Computed values

r²SCAN + spin-orbit coupling predicts that NbCoNiIn (space group F-43m) has an orbital magnetic moment of cobalt with spins along [1 −1 1] of 0.055 μ_B and an orbital magnetic moment of cobalt with spins along [110] of 0.060 μ_B.
r2SCAN meta-GGA gives CaCu5 (space group P6/mmm) (remark: metallic, and in good metals electrons carry most of the heat) an electronic thermal conductivity LσT at room temperature (Wiedemann–Franz) of 120 W/m-K, a Pugh's ratio B/G of 2.42, a P-wave velocity VP of 4.90 km/s, a shear wave velocity of 2.53 km/s, a vm of 2.83 km/s, a θ_Debye of 344 K and a κL,min of 0.92 W/m-K.
r2SCAN meta-GGA gives Y4GaCSb (space group Cmcm) a product of resistivity and electron mean free path along the least favourable axis of 144 ×10⁻¹⁶ Ω m².
r²SCAN+rVV10 predicts that RbGdZnS3 (space group Cmcm) has a mean atoms-in-molecules (AIM) basin volume for Rb of 27.6 Å3, a mean atoms-in-molecules (AIM) basin volume for Gd of 16.3 Å3, a mean atoms-in-molecules (AIM) basin volume for Zn of 13.0 Å3 and a mean atoms-in-molecules (AIM) basin volume for S of 32.3 Å3.
r²SCAN+U gives Na3LiZnFeO6 (space group C2) a shortest Fe–O bond length of 1.83 Å, a shortest Zn–O bond length of 2.00 Å, a shortest Li–O bond length of 2.08 Å and a shortest Na–O bond length of 2.25 Å.
HSE06 hybrid DFT predicts that CoGa2Se4 (space group I-4) has a computed direct band gap of 2.73 eV.
r²SCAN+rVV10 gives KLi2I3 (space group P-4m2) an electron eff. mass (ab plane) of 0.32 m_0 and a c-axis electron effective mass of 0.44 m_0.
r2SCAN meta-GGA gives CaMg2Ag3 (space group P4/mmm) an ε2^inter(0.5 eV) of 95, an ε2^inter(0.75 eV) of 39, an ε2^inter(1 eV) of 28, an ε2^inter(1.25 eV) of 20, an ε2^inter(1.5 eV) of 15 and an ε2^inter(2 eV) of 8.9.
r2SCAN meta-GGA gives CuFeCrS4 (space group P4122) a formation enthalpy of -0.7 eV/atom.
r2SCAN meta-GGA gives EuPtIn (space group Pnma) a net magnetization of 0.0 Bohr magnetons per atom.
r2SCAN meta-GGA gives Co7Al (space group Fm-3m) a formation enthalpy of -0.1 eV/atom.
r2SCAN meta-GGA gives TiWRh6 (space group P4/mmm) an ε′(633 nm) of 4.6 and an imaginary part of the dielectric function at 633 nm of 53.
r²SCAN+rVV10 predicts that C15H16N2O4S (space group P-1) has an energy separation ΔE to the next valence band of 0.00 eV.
r2SCAN meta-GGA predicts that Lu5Rh4Ge10 (space group P4/mbm) has a DOS at EF of 0.34 per eV per atom.
HSE06 hybrid DFT gives Ba4CaMn2O9 (space group P321) a computed band gap Eg of 4.1 eV.
r2SCAN meta-GGA predicts that Nb2Ru3Ir3 (space group Pmmm) has an ε2^inter(0.5 eV) of 62, an ε2^inter(0.75 eV) of 46, an ε2^inter(1 eV) of 39, an ε2^inter(1.25 eV) of 35, an ε2^inter(1.5 eV) of 26 and an ε2^inter(2 eV) of 35.